When ordered Si0.5Ge0.25Sn0.25 (Pmm2) (ε_biax = +0.75% in the (001) plane) is calculated with GFN1-xTB (tight binding), the frequency of the lowest Γ-point optical mode (negative values denote imaginary frequencies) is 58.87 cm⁻¹.